{"formula": "Al2As4Ga3Sb", "sg": "Cm", "case": "neutral Sb_Ga (site 1 of 3), 30-atom cell, from the pure elements", "xc": "r2SCAN", "remark": "doubtful: it includes the strain energy of another functional's geometry", "formation enthalpy [eV]": 2.29}
{"formula": "GeMgO6SiZn", "sg": "R3", "case": "neutral Ge_Mg, 40-atom cell, from the pure elements", "xc": "revPBE", "formation enthalpy [eV]": 5.18}
{"formula": "InGa2AlO6", "sg": "R3", "case": "neutral In vacancy, 40-atom cell, from the pure elements", "xc": "PBE", "formation enthalpy [eV]": 7.60}
{"formula": "KPb2", "sg": "Fd-3m", "case": "neutral V_Pb, 24-atom cell, K-rich", "xc": "PBE", "formation enthalpy [eV]": 0.48}
{"formula": "CGe5", "sg": "I-4m2", "case": "neutral V_Ge (site 2 of 3), 30-atom cell, Ge-rich", "xc": "PBE", "remark": "doubtful: it includes the strain energy of another functional's geometry", "formation enthalpy [eV]": -0.47}
{"formula": "IrNi3Si4", "sg": "Pm", "case": "neutral Ir_Ni (site 3 of 3), 32-atom cell, from the pure elements", "xc": "PET-OMat-S (machine-learned potential)", "formation enthalpy [eV]": -0.56}
{"formula": "Zr2CS MAX phase", "sg": "P63/mmc", "case": "neutral S vacancy, 32-atom cell, from the pure elements", "xc": "r2SCAN", "formation enthalpy [eV]": 4.52}
{"formula": "ordered Ga0.8Al0.2As", "sg": "I-4", "case": "neutral Al_As (next to 1 Al and 3 Ga), 30-atom cell, from the pure elements", "xc": "PBE", "formation enthalpy [eV]": 2.78}